Simulation summary

## NiF2 (nickel(II) fluoride) [Pbcn, #60]
HSE results
calculated band gap: 6.07 eV
experiment: NiF2 (P42/mnm): band gap = 9.0 eV

## Sc5Pt4Au [P4/mmm]
r²SCAN results
Fermi-level DOS including spin-orbit effects: 0.53 per eV per atom